Simulation summary

formula, functional, remark, result
interface of SrSnO3 with K0.5Na0.5NbO3 on K0.5Na0.5NbO3(001), a dielectric-dependent hybrid with spin–orbit coupling, this method failed a lab check: barrier for electrons, Ec(K0.5Na0.5NbO3) - Ec(SrSnO3) -0.869 eV
interface of AlAs with AlAsP (P content 75%) on GaAs(001), HSE06 with spin–orbit coupling, -, Ec(AlAs0.25P0.75) - Ec(AlAs) -0.348 eV; Ev(AlAs) - Ev(AlAs0.25P0.75) 0.247 eV; calculated band gap of AlAs 1.971 eV; calculated band gap of AlAs0.25P0.75 1.870 eV